First-principles data

Task: estimate the RPBE on r2SCAN geometries result for Ca diffusion via vacancies in HfB2 [No. 191] (on Hf's site, paired with a vacancy of Hf) (remark: not checked against measurements; may not be converged with the cell's size).
Answer: solute-vacancy binding energy (positive if they attract) -0.33 eV

Task: estimate the r2SCAN meta-GGA result for Ir diffusion via vacancies in NiAl [No. 221] (starting from Ir on Al's site and a vacancy of Al, whose lowest pair has Ir moved to Ni's site) (remark: not checked against measurements; a lower, disordered structure isn't counted).
Answer: solute-vacancy binding energy (positive if they attract) 0.38 eV

Task: estimate the optB86b-vdW on r2SCAN geometries result for W migration by the vacancy mechanism in RuAl [Pm-3m] (starting from W on Ru's site and a vacancy of Ru, whose lowest pair has W moved to Al's site) (remark: not checked against measurements; the host rearranges differently round the pair and the lone vacancy).
Answer: solute-vacancy binding energy (positive if they attract) 0.70 eV

Task: estimate the optB86b-vdW on r2SCAN geometries result for Re diffusion via vacancies in Mo2C [No. 60] (on Mo's site, paired with a vacancy of Mo, axes a < c < b) (remark: not checked against measurements).
Answer: solute-vacancy binding energy (positive if they attract) 0.22 eV